First-principles data

Calculations on Sc2NbN (Immm, orthorhombic) with r²SCAN yield a magnetization M of 0.00 μB/atom. Calculations on SrCuSeF (P4/nmm, tetragonal) with an optimally tuned hybrid (PBE-based, with a spin-orbit correction) yield a min. direct gap minus E_g (optimally tuned hybrid DFT) of 0.00 eV. Calculations on SnGeO3 (R-3) with r2SCAN+rVV10 yield a volume of 14.6 Å3/atom. Calculations on SrZrNi2As2 (P63/mmc) with r²SCAN yield an elongation of the Wulff shape of 1.08, a flatness of the Wulff polyhedron of 1, a proportion of the equilibrium particle surface occupied by the dominant facet type of 40 %, a weighted surface energy of the Wulff shape of 1.185 J/m², a formation energy of a 5-nanometer particle of -0.776 eV atom⁻¹ and an equilibrium crystal shape (ECS) sphericity Ψ of 0.95. With r2SCAN+rVV10, we obtain for a (20-21)-oriented GdMgIn surface (P-62m, hexagonal) a surface energy γ of 1.22 J/m². Calculations on SrCaSn (Pnma, orthorhombic) with r2SCAN+rVV10 yield a compression modulus of 33 GPa. With r2SCAN+rVV10, we obtain for anatase TiO2 (I41/amd) a magnetization M of 0.00 μB/atom. Calculations on AuPN2 (I-42d) with HSE yield a computed E_g^dir of 2.36 eV. Calculations on FeIr5 (C2/m, monoclinic) with r²SCAN yield a volume of 13.9 Å3/atom. With r2SCAN+rVV10, we obtain for the neutral O vacancy (V(O)) in rock-salt barium monoxide (Fm-3m, cubic) (μ_O at the O-rich limit) a ΔE_f of 5.88 eV. With r2SCAN+rVV10, we obtain for Ba(BF4)F (Pmn2_1, orthorhombic) an E_form of -3.69 eV atom⁻¹. With r²SCAN, we obtain for LiNb3Cl8 (Cmce, orthorhombic) an E_form of -1.63 eV atom⁻¹. Calculations on ScIn2 (Cmmm) with r2SCAN+rVV10 yield a G of 43 GPa and a modulus of elasticity in tension of 108 GPa. Calculations on CaLa2Te4 (I-42d, tetragonal) with the study of doping limits (r2SCAN+rVV10, against HSE06's band edges) yield an n-type doping limit below the CBM of -0.18 eV and a p-type pinning energy relative to the VBM of 1.06 eV. Calculations on MgCdSi2As4 (I-4) with a fit to the RPA's screening (on r2SCAN's bands) yield a range-separation parameter μ of 1.18 Å⁻¹. Calculations on bixbyite indium(III) oxide (gap: HSE06, wavelength: 589, thickness: 500) with r2SCAN with independent particles and HSE06's gap, where absorption reaches 1 per μm (remark: 0.76 eV above the gap) yield an optical absorption edge taken at α = 1 μm⁻¹ of 3.35 eV.